the ionizing collision of an electron with a free MnI(CO)2 molecule producing Mn(CO)2 + I⁺ + 2e was studied in B2GP-PLYP-D3(BJ)//ωB97X-D3(BJ) (remark: not checked against measurements; includes a large, rough spin-orbit shift; spin-contaminated), where its thermochemical reaction threshold ΔE(0 K) equals 12.99 eV. the gas-phase electron–OsOF4 collision process yielding the OsF4⁺ fragment ion, a neutral O atom and 2 free electrons was studied in PBE0-D3(BJ)//ωB97X-D3(BJ) (remark: not checked against measurements; a ground state's spin is unsure), where its thermochemical reaction threshold ΔE(0 K) equals 15.72 eV. the gas-phase dissociative ionization e⁻ + GaF3(NHMe2) → GaF2(NHMe2) + F⁺ + 2 e⁻ was studied in B2GP-PLYP-D3(BJ)//ωB97X-D3(BJ) (remark: not checked against measurements), where its thermochemical reaction threshold ΔE(0 K) equals 23.10 eV. the gas-phase dissociative electron attachment e⁻ + PH2(NEtMe) → PH2 + NEtMe⁻ was studied in PBE0-D3(BJ)//ωB97X-D3(BJ) (remark: not checked against measurements), where its thermochemical reaction threshold ΔE(0 K) equals 2.15 eV. Within CCSD(T)//ωB97X-D3(BJ), the formation of the Te(CF3)⁺/Cl⁻ ion pair in electron collisions with free Te(CF3)Cl molecules (remark: not checked against measurements) is found to have a thermochemical reaction threshold ΔE(0 K) of 8.23 eV. Within B2GP-PLYP-D3(BJ)//ωB97X-D3(BJ), electron-impact cracking of Ir(PF3)2 gas to Ir(PF3)⁺ + PF3 + 2e⁻ (remark: not checked against measurements; includes a large, rough spin-orbit shift) is found to have a thermochemical reaction threshold ΔE(0 K) of 10.08 eV. Within ωB97M-V//ωB97X-D3(BJ), the formation of the CH2⁺/H⁻ ion pair in electron collisions with free CH3 molecules (remark: not checked against measurements) is found to have a thermochemical reaction threshold ΔE(0 K) of 14.22 eV. the gas-phase DEA reaction SiH2FI + e⁻ → SiHFI + H⁻ was studied in PBE0-D3(BJ)//ωB97X-D3(BJ) (remark: not checked against measurements), where its thermochemical reaction threshold ΔE(0 K) equals 3.08 eV. Within B2GP-PLYP-D3(BJ)//ωB97X-D3(BJ), the gas-phase dissociative ionization e⁻ + MoH → Mo + H⁺ + 2 e⁻ (remark: not checked against measurements) is found to have a thermochemical reaction threshold ΔE(0 K) of 15.89 eV. the gas-phase dissociative electron attachment e⁻ + Mo(C2H4)(CO)2 → Mo(CO)2⁻ + C2H4 was studied in PBE0-D3(BJ)//ωB97X-D3(BJ) (remark: not checked against measurements), where its thermochemical reaction threshold ΔE(0 K) equals 0.72 eV. Within CCSD(T)//ωB97X-D3(BJ), the gas-phase dissociative ionization e⁻ + Nb(NtBu)H → NbH + NtBu⁺ (rearranged) + 2 e⁻ (remark: not checked against measurements; some of this molecule's thresholds have a large triples correction) is found to have a thermochemical reaction threshold ΔE(0 K) of 11.84 eV. the gas-phase ion-pair process e⁻ + ZnH(OH) → ZnH⁺ + OH⁻ + e⁻ was studied in ωB97M-V//ωB97X-D3(BJ) (remark: not checked against measurements), where its thermochemical reaction threshold ΔE(0 K) equals 10.46 eV.